Q: What does Buckingham (force field) give for rutile (titania) (-0.75% biaxial strain in the (001) plane)?
A: The lowest Γ-point phonon frequency excluding acoustic modes (imaginary reported as negative) is 131.1 cm-1.

Q: What does EAM (force field) give for TaW (Cmmm, no. 65) (+1.2% biaxial strain in the (001) plane)?
A: The lowest Γ-point phonon frequency excluding acoustic modes (imaginary reported as negative) is 101.5 cm-1.

Task: estimate the DFT (PBE) result for a sheet of GaSe (gallium(II) selenide) (-3% uniaxial strain in its plane, at right angles to a shortest lattice vector).
Answer: lowest Γ-point phonon frequency excluding acoustic modes (imaginary reported as negative) 53.55 cm-1

Task: estimate the DFT (PBE) result for NbO₄Ti (Cmmm, no. 65).
Answer: lowest Γ-point phonon frequency excluding acoustic modes (imaginary reported as negative) 118.2 cm-1

Q: What does SevenNet-0 (machine-learned potential) give for O₆Sr₂TiZr (P4/mmm, no. 123)?
A: The lowest Γ-point phonon frequency excluding acoustic modes (imaginary reported as negative) is -272.5 cm-1.

Q: What does DFT (PBEsol) give for ScAlN2 (R-3m)?
A: The lowest Γ-point phonon frequency excluding acoustic modes (imaginary reported as negative) is 217.2 cm-1.

Q: What does MACE-MPA-0 (machine-learned potential) give for SSeSn₄Te₂ (P2/m, no. 10)?
A: The lowest Γ-point phonon frequency excluding acoustic modes (imaginary reported as negative) is -50.14 cm-1.

Q: What does DFT (PBE) give for Al₂O₆ScY (P3̄m1, no. 164)?
A: The lowest Γ-point phonon frequency excluding acoustic modes (imaginary reported as negative) is 119.3 cm-1, the orientationally averaged electronic relative permittivity ε_r,∞ is 3.968, the n_avg (long-wavelength limit, mean over directions) is 1.992 and the optical anisotropy Δn (n_e − n_o) is -0.057.

Task: estimate the DFT (r2SCAN) result for a sheet of PtSe.
Answer: lowest Γ-point phonon frequency excluding acoustic modes (imaginary reported as negative) 104.3 cm-1

Task: estimate the DFT (r2SCAN) result for HfZrO₄ (HZO) (P4̄m2, no. 115) (-1.5% biaxial strain in the (100) plane).
Answer: lowest Γ-point phonon frequency excluding acoustic modes (imaginary reported as negative) 52.95 cm-1, orientationally averaged electronic relative permittivity ε_r,∞ 4.934 and n_avg (long-wavelength limit, mean over directions) 2.221

Q: What does DFT (r2SCAN) give for As₂GaIn (P3m1, no. 156) (+1.5% biaxial strain in the (11-20) plane)?
A: The lowest Γ-point phonon frequency excluding acoustic modes (imaginary reported as negative) is 47.83 cm-1.

Q: What does MACE-MPA-0 (machine-learned potential) give for CdO₂Zn (P4/mmm, no. 123) (on the lattice of MgZnO2)?
A: The lowest Γ-point phonon frequency excluding acoustic modes (imaginary reported as negative) is 89.17 cm-1.

Q: What does optB88-vdW give for ClCsIRb (P4mm, no. 99)?
A: The lowest Γ-point phonon frequency excluding acoustic modes (imaginary reported as negative) is 16.76 cm-1.

Task: estimate the PBE+D3(BJ) result for NaInI₄ (sodium tetraiodoindate) (P3m1, no. 156).
Answer: lowest Γ-point phonon frequency excluding acoustic modes (imaginary reported as negative) 18.72 cm-1

Task: estimate the MACE-MPA-0+D3(BJ) (machine-learned potential) result for Ga₂InO₆Sc (P3̄m1, no. 164).
Answer: lowest Γ-point phonon frequency excluding acoustic modes (imaginary reported as negative) 94.73 cm-1

Q: What does vdW-DF give for hcp copper?
A: The lowest Γ-point phonon frequency excluding acoustic modes (imaginary reported as negative) is 79.97 cm-1.

Q: What does PBE+D3(BJ) give for Al₂AsN (P4/mmm, no. 123)?
A: The lowest Γ-point phonon frequency excluding acoustic modes (imaginary reported as negative) is -316.2 cm-1.

Q: What does DFT (PBE) give for Al2NP (P3m1) (+1% biaxial strain in the (11-20) plane)?
A: The lowest Γ-point phonon frequency excluding acoustic modes (imaginary reported as negative) is 148.4 cm-1.

Task: estimate the DFT (PBEsol) result for 8H-zinc sulphide (-3% biaxial strain in the (0001) plane).
Answer: lowest Γ-point phonon frequency excluding acoustic modes (imaginary reported as negative) 29.77 cm-1, orientationally averaged electronic relative permittivity ε_r,∞ 6.085, n_avg (long-wavelength limit, mean over directions) 2.467 and optical anisotropy Δn (n_e − n_o) 0.066
When unstrained ZnS (phase not stated) is measured, the electronic permittivity is 5.2 (optical dielectric constant). When unstrained ZnS (sphalerite, F-43m) is measured, the refractive index is 2.37 (at 589 nm). When unstrained ZnS (wurtzite, P63mc) is measured, the size of the birefringence is 0.004 (single crystal, at 1400 nm).

Task: estimate the PET-OMat-S (machine-learned potential) result for Co₆TaTi (P4/mmm, no. 123).
Answer: lowest Γ-point phonon frequency excluding acoustic modes (imaginary reported as negative) 138.9 cm-1

Task: estimate the PET-OMat-S (machine-learned potential) result for Nb2CSi (Pmmn).
Answer: lowest Γ-point phonon frequency excluding acoustic modes (imaginary reported as negative) -161.7 cm-1

Q: What does PET-OMat-S (machine-learned potential) give for InN₂Sc (R3̄m, no. 166)?
A: The lowest Γ-point phonon frequency excluding acoustic modes (imaginary reported as negative) is 131.9 cm-1.

Task: estimate the DFT (PBEsol) result for SnGeO4 (P-421m).
Answer: lowest Γ-point phonon frequency excluding acoustic modes (imaginary reported as negative) 118.7 cm-1

Task: estimate the GFN1-xTB (tight binding) result for Ge₅Si₃ (Pmm2, no. 25) (+1.5% biaxial strain in the (100) plane, other dimensions held).
Answer: lowest Γ-point phonon frequency excluding acoustic modes (imaginary reported as negative) 69.84 cm-1

Q: What does PET-OMAD-S (machine-learned potential) give for GeSn (P6₃mc, no. 186) (+1.2% biaxial strain in the (11-20) plane)?
A: The lowest Γ-point phonon frequency excluding acoustic modes (imaginary reported as negative) is 35.53 cm-1.

Task: estimate the BLYP result for erlichmanite (osmium disulfide).
Answer: lowest Γ-point phonon frequency excluding acoustic modes (imaginary reported as negative) 125.5 cm-1

Task: estimate the rigid-ion Morse (force field) result for Ruddlesden-Popper Sr2SnO4 (I4/mmm) (-2.4% biaxial strain in the (100) plane).
Answer: lowest Γ-point phonon frequency excluding acoustic modes (imaginary reported as negative) 93.80 cm-1

Task: estimate the PET-OMAD-S (machine-learned potential) result for C₂PbSi (P4̄m2, no. 115).
Answer: lowest Γ-point phonon frequency excluding acoustic modes (imaginary reported as negative) 183.5 cm-1

Q: What does DFT (r2SCAN) give for TaVN2 (P-6m2) (+2% biaxial strain in the (0001) plane)?
A: The lowest Γ-point phonon frequency excluding acoustic modes (imaginary reported as negative) is 211.1 cm-1.

Task: estimate the MACE-MPA-0 (machine-learned potential) result for AlN₂Nb (R3̄m, no. 166).
Answer: lowest Γ-point phonon frequency excluding acoustic modes (imaginary reported as negative) 146.7 cm-1

Task: estimate the DFT (PBEsol) result for InGaAlP3 (P3m1).
Answer: lowest Γ-point phonon frequency excluding acoustic modes (imaginary reported as negative) 57.76 cm-1

Task: estimate the DFT (PBE) result for Bi₂CaO₆Sn (R3̄, no. 148).
Answer: lowest Γ-point phonon frequency excluding acoustic modes (imaginary reported as negative) 88.59 cm-1